compound; symmetry; system; functional; maximum distance from Si to its first-shell neighbors [Å]; out-of-plane strain normal to (100) [%]
monoclinic ordered Ge0.25Si0.75; P2/m, monoclinic; -2.4% isotropic strain within the (100) plane; r2SCAN; 2.377; 1.005